First-principles data

- wurtzite GaN (space group P63mc), Mg on Ga's site next to a vacancy of N, charge +1, spin 1/2, about Cs symmetry, nucleus: Ga with 4 N at 1.93 to 1.98 Å, 3.06 Å from the atom with the most spin, mean of 2 alike, the higher in isotropic coupling's size of 2 such: r2SCAN on HSE06 geometries (remark: this charge is never the stable one; rough, as it's sensitive to the k-mesh; the isotropic part lacks core polarization; in a test radical the isotropic part was over 25% off the all-electron value) isotropic ⁶⁹Ga hyperfine coupling a 27.6 MHz, axial ⁶⁹Ga hyperfine coupling b (A∥ = a + 2b) 1.85 MHz
- beta-gallium oxide (space group No. 12), Cr atom occupying a Ga lattice site, charge 0, spin 3/2, on the Ga site with 6 O at a mean 2.00 Å, about Cs symmetry, nucleus: Ga with 4 O at 1.83 to 1.87 Å, 3.35 Å from the atom with the most spin, mean of 2 alike: DD-PBE0 on HSE06 geometries (remark: the isotropic part lacks core polarization) isotropic ⁶⁹Ga hyperfine coupling a 10.9 MHz, axial ⁶⁹Ga hyperfine coupling b (A∥ = a + 2b) 0.81 MHz
- monoclinic IGZO (InGaZnO$_{4}$) (space group No. 10), interstitial F atom neighboring an interstitial F atom, Ga and Zn ordered in rows, charge -1, spin 1/2, about Cs symmetry, nucleus: Ga with 1 F at 1.89 Å and 5 O at 1.91 to 2.11 Å, 1.91 Å from the atom with the most spin, mean of 2 alike: r2SCAN on HSE06 geometries (remark: this charge is never the stable one; the isotropic part lacks core polarization; in a test radical the isotropic part was over 25% off the all-electron value) isotropic ⁶⁹Ga hyperfine coupling a -70.6 MHz, axial ⁶⁹Ga hyperfine coupling b (A∥ = a + 2b) -0.41 MHz
- gallium arsenide (GaAs), Ga vacancy, charge 0, spin 3/2, about C3v symmetry, nucleus: Ga with 4 As at 2.45 to 2.47 Å, 2.46 Å from the atom with the most spin, mean of 3 alike: r2SCAN on HSE06 geometries (remark: the isotropic part lacks core polarization; in a test radical the isotropic part was over 25% off the all-electron value) isotropic ⁶⁹Ga hyperfine coupling a -10.4 MHz, axial ⁶⁹Ga hyperfine coupling b (A∥ = a + 2b) 2.06 MHz